ωB97M-V/SMD//B3LYP-D4 predicts that the fifth transition state in the aqueous cleavage of the Si-N bond of Si(NH2)3-NH2 (a cluster model of silicon nitride) by HF with H3O⁺ (3 further explicit waters, etchant at 1 mol/L, its parts already together, associative path; at this point: Si-N breaks) has a WBI of the Si–N bond to the leaving group of 0.10, an intrinsic atomic orbital (IAO) charge on the Si center of 1.84 e and a q_IAO(leaving N) of -0.85 e.